First-principles data

| Crystal | Space group | Case | Method | Remark | net spin magnetization summed over all Al sites [electrons] | net spin magnetization summed over all Cu sites [electrons] | net spin magnetization summed over all Ga sites [electrons] | net spin magnetization summed over all O sites [electrons] |
|---|---|---|---|---|---|---|---|---|
| alpha-aluminium oxide | No. 167 | Cu–Ga defect pair (Cuᵢ–Ga_Al), charge 0, spin 1/2, about C3 symmetry | DD-PBE0 on HSE06 geometries | this charge is never the stable one | 0.01 | 0.17 | 0.34 | 0.48 |